neodymium(III) telluride (Pnma) by r2SCAN+rVV10 → hole mass parallel to the c-axis 0.38 m_0, hole effective mass along a 0.56 m_0, hole effective mass along the b axis 1.6 m_0
C₂H₂O₄·2H₂O (P2₁/c) by r2SCAN with spin–orbit coupling → magnitude of the valence-band spin splitting 0.00 meV, valence-band spin-splitting strength αv 0.00 eV Å, spin splitting ΔCB 0.00 meV, coefficient α of the linear-in-k spin splitting in the conduction band 0.00 eV Å
RbK2ZnCl5 (I4/mcm) by r2SCAN+rVV10 shifted to the HSE06 gap → direct absorption edge (α = 1 μm⁻¹) 5.88 eV, theoretical E_onset − Eg 0.17 eV, direct absorption edge (α = 10 μm⁻¹) 6.84 eV, direct optical absorption coefficient α at λ = 589 nm 0.00 per μm, theoretical maximum power conversion efficiency of a 0.5 μm thick solar cell from direct absorption 0.0 %
Zr₄ScN₅ (I4/m) by HSE06 → theoretical E_gap 0.0 eV
IrSbXeF₁₂ (Cc) by r2SCAN+rVV10 → formation energy -1.8 eV atom⁻¹
SnRhTe (P2₁/c) by r2SCAN → elastic constant C44 56.6 GPa, elastic constant C55 52.9 GPa, elastic constant C66 76.4 GPa, elastic constant C15 6.1 GPa, elastic constant C25 -12.7 GPa, elastic constant C35 -22.3 GPa
Zr6Si2B (P-62m) by r2SCAN → bulk modulus 132 GPa
RhRuMnSi (F-43m) by r2SCAN → bare conduction-electron plasma energy Ep 3.08 eV, position of the lowest plasmon resonance 19.92 eV, solar absorptance of an opaque sample 48 %, luminous transmittance of a 10 nm thick film 24 %, average interband ε₂ between 800 and 2500 nm 25
AuSrBaGeSi₂ (Fmmm) by r2SCAN → number of electrons in occupied 5p states per Ba atom 6.0, mean energy of the filled barium 5p states measured from the Fermi level -13.45 eV, number of electrons in occupied 5d states per Au atom 9.7, mean energy of the filled gold 5d states measured from the Fermi level -5.17 eV, number of electrons in occupied 4s states per Ge atom 1.5, mean energy of the filled germanium 4s states measured from the Fermi level -8.83 eV
CaLa2Y3Te6 (C2/m) by r2SCAN+rVV10 → formation energy -1.7 eV atom⁻¹
Th₂NaRb₃S₆ (C2/m) by r2SCAN+rVV10 shifted to the HSE06 gap → refractive index in the long-wavelength limit 2.10, ε∞ 4.40, index of refraction at 589 nm 2.19, Δn(λ → ∞) 0.074, refractive-index anisotropy at 589 nm 0.093, V-number 17
ScO₆P (P2₁/c) by HSE06 → theoretical Eg^dir 4.52 eV
CuRhS2 (R-3m) by r2SCAN → average Bader volume of Cu 19.8 Å³, average Bader volume of Rh 14.0 Å³, average Bader volume of S 19.4 Å³
CaLaY2Sb4 (P2/m) by r2SCAN+rVV10 → CIELAB lightness L* 63, CIELAB a* -2, color parameter b* 3, chroma in the CIE L*a*b* colour space 3
BaSn5 (P6/mmm) by r2SCAN → elastic constant C11 65.6 GPa, elastic constant C12 51.6 GPa, elastic constant C13 16.0 GPa, elastic constant C33 61.4 GPa, elastic constant C44 19.7 GPa
WV₁₄Hf (Cmmm) by r2SCAN → Hf-5d N(EF) per eV per Hf atom 0.76, V-3d N(EF) per eV per V atom 1.15, W-5d N(EF) per eV per W atom 0.60
Cu₄KSe₃ (P4/mmm) by r2SCAN → plasma frequency ωp 2.26 eV, root mean square (RMS) electron velocity on the Fermi surface 3.18 ×10⁵ m/s, bulk resistivity × electron mean free path 32.2 ×10⁻¹⁶ Ω m², minimum plasma frequency 1.26 eV, maximum plasma frequency 2.62 eV, ρ × λ (best axis) 23.8 ×10⁻¹⁶ Ω m²
Al7BN8 (Cm) by r2SCAN with spin–orbit coupling → magnitude of the valence-band spin splitting 0.00 meV, spin splitting ΔCB 0.00 meV
UKRb₂Br₆ (C2/m) by r2SCAN+U → me* (10° from [100]) 0.54 m_0, conduction-band effective mass normal to that direction 0.76 m_0
BiSr₄PI₂ (P2/m) by r2SCAN+rVV10 → average electron effective mass 0.43 m_0
Al₃AuHf₂ (Fmmm) by r2SCAN → average Bader charge of Hf 1.19 e, average Bader charge of Au -2.57 e, average Bader charge of Al 0.07 e
Tb₂Tl₃SbSe₆ (C2/m) by r2SCAN+rVV10 → valence-band separation Ev1 − Ev2 0.81 eV
La₂CaSe₄ (P2/m) by r2SCAN+rVV10 shifted to the HSE06 gap → refractive index in the long-wavelength limit 2.43, ε∞ 5.88, index of refraction at 589 nm 2.65, Δn(λ → ∞) 0.114, refractive-index anisotropy at 589 nm 0.147, direct absorption edge (α = 1 μm⁻¹) 2.64 eV
Ga₂Co₂Cr₃ (R3m) by r2SCAN → Cr-3d N(EF) per eV per Cr atom 0.42, Co-3d N(EF) per eV per Co atom 0.47, Ga-4s N(EF) per eV per Ga atom 0.033, Ga-4p N(EF) per eV per Ga atom 0.10